Computed values

- aluminum nitride, Ti-Zr pair (Ti_Al–Zr_Al), charge +1, spin 1/2, about Cs symmetry, nucleus: Al with 4 N at 1.87 to 1.90 Å, 2.96 Å from the atom with the most spin, mean of 2 alike: HSE06 (remark: the isotropic part lacks core polarization) ²⁷Al Fermi contact coupling A_iso 3.53 MHz, ²⁷Al dipolar hyperfine coupling b (A_∥ = a_iso + 2b) 0.62 MHz
- α-aluminum oxide, substitutional Rh impurity at the Al site, charge +2, spin 1, about C1 symmetry, nucleus: Al with 6 O at 1.81 to 2.03 Å, 2.88 Å from the atom with the most spin: DD-PBE0 on HSE06 geometries (remark: the isotropic part lacks core polarization) ²⁷Al Fermi contact coupling A_iso 4.34 MHz, ²⁷Al dipolar hyperfine coupling b (A_∥ = a_iso + 2b) 1.09 MHz